Computed values

| compound | system | method | remark | result |
|---|---|---|---|---|
| clean Mo(110) | (diisopropylamino)silane adsorbed on a full inhibitor layer of (dimethylamino)trimethylsilane (bound by SiMe3(NMe2) → SiC5H14N* + ½ H2; 2.0 per nm²), less one molecule per cell,, surface cell area 1.54 nm² | r²SCAN+rVV10 | - | d(H_ads–Mo_surf), shortest 1.79 angstrom; d(Si_ads–Mo_surf), shortest 2.46 angstrom; elevation of the precursor's Si above the highest non-hydrogen atom of the undisturbed layer -2.9 angstrom; Bader charge of the adsorbate -0.78 e |
| isolated system of one neutral cesium atom and one neutral platinum atom | lowest-energy state found, classical scattering from the repulsive branch, as a function of c.m. collision energy | scalar-relativistic ωB97M-V | not checked against measurements | transport cross-section σ<sub>tr</sub> at E = 100 eV 5.73 Å²; transport cross-section σ<sub>tr</sub> at E = 300 eV 3.86 Å²; transport cross-section σ<sub>tr</sub> at E = 1000 eV 2.28 Å²; transport cross-section σ<sub>tr</sub> at E = 3000 eV 1.28 Å² |
| amorphous SiO2 with 4.1 OH per nm² | band of the antisymmetric deformation of CH3 bonded to C (mixed with the scissor of CH2 bonded to C and N; antisymmetric deformation of CH3 bonded to N; 6 modes per cell) at the reacting site after the step O-H* + Hf(NEtMe)4 → O-Hf(NEtMe)3* + HNEtMe, 1.5 nm² cell | rev-vdW-DF2 | such values missed their lab check in r2SCAN+rVV10; one small patch, and a learned potential made the glass; the product may have lower forms | harmonic freq. (intensity-weighted avg.) 1437 cm^-1 |
| Si3N4 on the polar faces of GaN | N atom (bonded to 2 Si at 1.61 to 1.64 Å with an angle of 142°; 2.7 Å from the defect's centre; 3.5 Å into the amorphous Si3N4 from the interface at the Ga face (0001) of GaN) at an N vacancy (charge 0; spin moment 1 μB; 5.1 Å into the amorphous Si3N4 from the interface at the Ga face (0001) of GaN) in a stack | HSE06 ΔSCF | atoms' shifts narrowly missed their lab check; one small model of the interface; the mean of any spin-split line; includes a wider rearrangement of the stack; atoms move off their sites | defect-induced shift in the N 1s binding energy of the same atom -2.05 eV |
| clean (110) surface of NiAl | O atom (bonded to C; one of 4 alike) of intact adsorbed Mo(CO)6, at a coverage of 1.08/nm² | r²SCAN+rVV10 | at best metastable, as a reacted form is lower | oxygen–carbon bond length 1.14 angstrom; height z (z = 0 at the top heavy atom of the adsorbate-free surface) 3.3 angstrom |
| Ru3 cluster adsorbed on the clean (-111) surface of monoclinic HfO<sub>2</sub> | lowest-energy geometry found, no chemical reaction with the support | r²SCAN+rVV10 | this method missed its lab check; rests on an intact structure that is metastable against reacting with the surface | average adatom–adatom binding energy per atom of the cluster, isolated-adatom reference (positive = attractive) 1.23 eV; dissociation energy for loss of one atom as an isolated adatom 1.88 eV |
| thermal-mode ALD of RuAl, step 1 RuO4, step 2 AlCl3, step 3 H2, on the Al-terminated RuAl(100) growth surface | doses: 10 Pa for 2 s then 100 Pa for 10 s then 100 Pa for 10 s, with 5 s purges | a mean-field microkinetic model on r²SCAN+rVV10//rev-vdW-DF2 (worse than guessing on published processes) | this model missed its lab check; saturation is unsure, as dense layers rebuild the surface; no growth of RuAl, with solid Al2O3 favoured; that may be false, as this functional puts deposition too far uphill | net growth per cycle (GPC) of Al at 200 °C 0.00 atoms/nm²; net growth per cycle (GPC) of Ru at 200 °C 0.00 atoms/nm²; net growth per cycle (GPC) of Al at 300 °C 0.00 atoms/nm²; net growth per cycle (GPC) of Ru at 300 °C 0.00 atoms/nm² |
| (110) slab in vacuum with 10 cation layers cleaved from bulk rock-salt MgO (space group Fm-3m) | 2×2 surface unit cell, area 50 Å², H<sub>2</sub>O adsorbed on both sides, 1 on each | r²SCAN+rVV10 | not checked against measurements | energy relative to the bulk rock salt (Fm-3m) phase and free H2O at 0 K 284.3 meV per cation |
| vacant O site in amorphous In–Ga–Zn oxide (In:Ga:Zn = 1:4:1) | independent structural model 7 with 174 atoms | DD-PBE0 + transition-state theory with r²SCAN prefactors | a learned potential made the glass; not checked against measurements | log10(D [cm²/s]) (q = +2, T = 100 °C) -24.6; log10(D [cm²/s]) (q = +2, T = 200 °C) -19.9; log10(D [cm²/s]) (q = +2, T = 300 °C) -16.9; log10(D [cm²/s]) (q = +2, T = 400 °C) -14.8 |
| otherwise hydrogen-covered germanium (001)-(2×1) surface | reaction SiH3Cl(g) → SiH2Cl* + H* (dissociative adsorption) at the two atoms of one dimer (bare Ge and bare Ge), 2.56 nm² supercell | rev-vdW-DF2//r²SCAN+rVV10 | r2SCAN+rVV10 missed its lab check on barriers | activation energy with respect to the adsorbed reactant 0.59 eV; TS energy vs. separated reactants 0.22 eV; activation energy for the back reaction 1.58 eV; energetic span of the reaction path (largest rise from any state to a later one) 0.59 eV |
| gas-phase reaction GeH3(tBu) → GeH4 + Me2C=CH2 | - | PBE0-D3(BJ) | not checked against measurements | reaction enthalpy change, ΔH<sub>rxn</sub> (298 K) 96.9 kJ/mol; reaction entropy change at 298 K, 1 bar 153 J/(mol K) |
| freestanding (100)-oriented tetragonal ZrO<sub>2</sub> (P42/nmc) thin film with a thickness of 8 cation layers | indexed with a = 3.6 Å, b = 3.6 Å, c = 5.2 Å, coverage of 3 HF per 37 Å² on each surface | one-shot HSE06 on r²SCAN+rVV10 orbitals and geometries | not checked against measurements; it may have no barrier to the lower form; rough, as the bare film leaves this phase; only metastable | mean HF uptake energy per molecule, relative to the adsorbate-free film (negative if downhill) -1.529 eV |
| chlorine interstitial in a-Ga<sub>2</sub>O<sub>3</sub> | where at charge -1 it settles as chloride, Cl forming 2.24 Å and 2.67 Å bonds to Ga, Fermi level at the bottom of the conduction band, ½Cl<sub>2</sub> as the reference state | r²SCAN | a learned potential made the glass; not checked against measurements; one site in one model | energy of formation for charge state -1 -1.19 eV |
| isolated system of one neutral bromine atom and one neutral osmium atom | energies in the center-of-mass system, collision at zero impact parameter, lowest state found | scalar-relativistic r²SCAN | not checked against measurements; lacks spin-orbit coupling, which matters here | distance of closest approach r<sub>0</sub> at E = 1 eV 1.811 angstrom; distance of closest approach r<sub>0</sub> at E = 3 eV 1.744 angstrom; distance of closest approach r<sub>0</sub> at E = 10 eV 1.606 angstrom; distance of closest approach r<sub>0</sub> at E = 30 eV 1.413 angstrom; distance of closest approach r<sub>0</sub> at E = 100 eV 1.161 angstrom |
| clean W(110) | (cyclopentadienyl)tris(dimethylamido)hafnium adsorbed on a full inhibitor layer of diethyl sulfide (bound by Et2S → C2H5S* + C2H5*; 2.7 per nm²), surface cell area 1.48 nm² | transition-state theory on rev-vdW-DF2//r²SCAN+rVV10 | not checked against measurements; with estimated vibrations | lg(k<sub>des</sub>/s⁻¹), molecular desorption, T = 150 °C 12.9 |
| clean Rh(111) | surface Rh atom (bonded to 9 Rh, and to S of the adsorbate; 0.1 Å above the adsorbate-free surface's top heavy atom; one of 2 alike) beside intact adsorbed H2S, at a coverage of 1.01/nm² | PBEsol ΔSCF on r²SCAN+rVV10 geometries | at best metastable, as a reacted form is lower | BE(Rh 3d5/2) relative to the Fermi edge with single-line experimental calibration 307.04 eV; E<sub>B</sub>(Rh 3d5/2) − E<sub>B</sub>(substrate Rh 3d5/2) -0.18 eV |